DFT results

DD-RSH-CAM gives a Ge antisite on the Al site (Ge_Al) in Al1 Ge1 S3 Tl1 (space group P2₁/m, monoclinic) (remark: further charges may be stable) a trap level Et − Ev (1+/1−) of 0.36 eV and a trap depth Ec − Et (1+/1−) of 0.85 eV. HSE06 with a spin-orbit shift gives Bi2Se3 on MoSi2N4 a computed band gap Eg of MoSi₂N₄ of 2.396 eV and a computed band gap Eg of Bi₂Se₃ of 0.792 eV.